DFT results

When the gas-phase reaction NiF2 + NH3 → NiF(NH2) + HF is calculated with ωB97M(2)//PBE0-D3(BJ) (remark: not checked against measurements), the enthalpy change of the reaction at 298 K is 29.2 kJ/mol.
We ran PBE0-D3(BJ)//ωB97X-D3(BJ) on gaseous Ag(C2H4) (name: (ethylene)silver) (remark: not checked against measurements) and found that its IE_v is 6.42 eV, its IE_ad is 6.08 eV, its E(neutral) − E(anion) with both at the neutral equilibrium geometry is 0.61 eV, its EA_ad (anion is a loosely bound fragment complex) is 1.15 eV and its VDE of the anion (dissociated into weakly bound fragments) is 1.20 eV.